First-principles data

Task: estimate the DFT (r2SCAN) result for rhombohedral Al3C (space group R-3m, rhombohedral).
Answer: volume 13.3 Å³/atom